Computed values

compound; functional; remark; energy relative to the P63mc structure [meV/atom]
21R-silicon carbide; RPBE; doubtful: it includes the strain energy of another functional's geometry; -0.06